{"compound": "monoclinic Bi1 S3 Sc1 (100)", "space_group": "P21/m", "system": "6.1 Å slab", "method": "HSE06", "mean nearest-neighbour distance [Å]": 2.542, "slab thickness between the outermost nuclei [Å]": 3.951, "smallest interatomic separation [Å]": 2.453}
{"compound": "MgLaZnIn", "space_group": "F-43m", "system": "(110) surface, 12.8 Å film", "method": "r2SCAN", "mean nearest-neighbour distance [Å]": 3.086, "slab thickness between the outermost nuclei [Å]": 11.12, "smallest interatomic separation [Å]": 3.030}
{"compound": "trigonal Pt1 S1 Se1", "space_group": "P-3m1", "system": "nanosheet, thickness 1 layer", "method": "r2SCAN+D3(BJ)", "mean nearest-neighbour distance [Å]": 2.437, "out-of-plane distance between the outermost atoms [Å]": 2.574, "cell parameter a [Å]": 3.605}
{"compound": "MgYAl", "space_group": "P-62m", "system": "(10-10) surface, 6.3 Å film", "method": "r2SCAN", "mean nearest-neighbour distance [Å]": 2.876, "slab thickness between the outermost nuclei [Å]": 4.880, "smallest interatomic separation [Å]": 2.800}
{"compound": "monoclinic Gd2 O7 Si2 (010)", "space_group": "P21/c", "system": "11.0 Å slab", "method": "PBEsol", "mean nearest-neighbour distance [Å]": 1.740, "slab thickness between the outermost nuclei [Å]": 9.855, "smallest interatomic separation [Å]": 1.615}
{"compound": "rhombohedral Ca1 Ni2 Sb2 Zr1 (11-20)", "space_group": "R3m", "system": "8.7 Å slab", "method": "r2SCAN", "mean nearest-neighbour distance [Å]": 2.558, "slab thickness between the outermost nuclei [Å]": 6.982, "smallest interatomic separation [Å]": 2.444}
{"compound": "Sr3Co2O4Cl2", "system": "(101) film, about 8 Å thick, with Ni for the outermost Co", "method": "PBEsol", "mean nearest-neighbour distance [Å]": 2.246, "out-of-plane distance between the outermost atoms [Å]": 7.279, "first-neighbor distance from a substitutional site to the film's host atoms [Å]": 1.902}
{"compound": "orthorhombic Rh2 Ti1 (010)", "space_group": "Cmmm", "system": "11.8 Å slab", "method": "r2SCAN", "mean nearest-neighbour distance [Å]": 2.621, "slab thickness between the outermost nuclei [Å]": 9.866, "smallest interatomic separation [Å]": 2.573}
{"compound": "orthorhombic Ga6 Pd1 Ru5 (001)", "space_group": "Immm", "system": "6.4 Å slab", "method": "r2SCAN", "mean nearest-neighbour distance [Å]": 2.564, "slab thickness between the outermost nuclei [Å]": 4.465, "smallest interatomic separation [Å]": 2.525}
{"compound": "rhombohedral Al2 Pd3 Zn2 (0001)", "space_group": "R-3m", "system": "13.6 Å slab", "method": "r2SCAN", "mean nearest-neighbour distance [Å]": 2.528, "slab thickness between the outermost nuclei [Å]": 11.91, "smallest interatomic separation [Å]": 2.483}
{"compound": "InAlSb2", "space_group": "Cm", "system": "(010) surface, 11.2 Å film", "method": "PBEsol", "mean nearest-neighbour distance [Å]": 2.834, "slab thickness between the outermost nuclei [Å]": 9.399, "smallest interatomic separation [Å]": 2.760}
{"compound": "orthorhombic Ag2 O3 (110)", "space_group": "Fdd2", "system": "16.2 Å slab", "method": "r2SCAN", "mean nearest-neighbour distance [Å]": 1.983, "slab thickness between the outermost nuclei [Å]": 15.19, "smallest interatomic separation [Å]": 1.949}
{"compound": "rhombohedral Al1 B1 N2 (11-20)", "space_group": "R3m", "system": "5.7 Å slab", "method": "HSE06", "mean nearest-neighbour distance [Å]": 1.542, "slab thickness between the outermost nuclei [Å]": 4.695, "smallest interatomic separation [Å]": 1.443}
{"compound": "tetragonal Ga3 N1 P2 (100)", "space_group": "I-4m2", "system": "7.3 Å slab", "method": "r2SCAN", "mean nearest-neighbour distance [Å]": 2.126, "slab thickness between the outermost nuclei [Å]": 6.057, "smallest interatomic separation [Å]": 1.923}
{"compound": "B4NP2As", "space_group": "Cm", "system": "(010) surface, 6.1 Å film", "method": "r2SCAN", "mean nearest-neighbour distance [Å]": 1.747, "slab thickness between the outermost nuclei [Å]": 5.357, "smallest interatomic separation [Å]": 1.421}
{"compound": "hexagonal Br3 Cs1 Ni1 (11-20)", "space_group": "P63/mmc", "system": "7.4 Å slab", "method": "HSE06", "mean nearest-neighbour distance [Å]": 2.759, "slab thickness between the outermost nuclei [Å]": 6.949, "smallest interatomic separation [Å]": 2.501}